Calculated properties

Q: What does DFT-PBE give for Ta4Nb3MoC6 (Pm, no. 6)?
A: The DOS within ~0.4 eV of EF is 0.316 states/eV per atom.

Task: estimate the DFT-PBE result for a neutral O vacancy (site 2 of 3) in Fe4O3F5 (Amm2) (24-atom cell).
Answer: DOS within ~0.4 eV of EF 0.483 states/eV per atom, spin polarization ratio near the Fermi energy -7.47 %, net spin magnetisation per cell 1.144 μ_B and maximum local spin moment 3.662 μ_B

Task: estimate the DFT-PBEsol result for neutral O in an interstitial position in HfNbN2 (P3m1, no. 156) (36 atoms per supercell).
Answer: DOS within ~0.4 eV of EF 0.298 states/eV per atom

Task: estimate the DFT-r2SCAN result for CsLaSi4 (C2221, no. 20).
Answer: DOS within ~0.4 eV of EF 0.226 states/eV per atom

Task: estimate the DFT-PBE result for O substituting for C (next to 3 Nb and 2 Ta) in TaNbC2 (P-6m2) (1 in 16).
Answer: DOS within ~0.4 eV of EF 0.431 states/eV per atom

Q: What does BLYP give for Si8Ge6SnC (Cm, no. 8)?
A: The DOS within ~0.4 eV of EF is 0.091 states/eV per atom.

Q: What does DFT (LDA) give for CsTlI3 (Pm-3m, no. 221)?
A: The DOS within ~0.4 eV of EF is 0.213 states/eV per atom.

Task: estimate the optB88-vdW result for Cl on the S site in TiMoS2Se2 (P-6m2, no. 187) (1 of 8 replaced).
Answer: DOS within ~0.4 eV of EF 0.400 states/eV per atom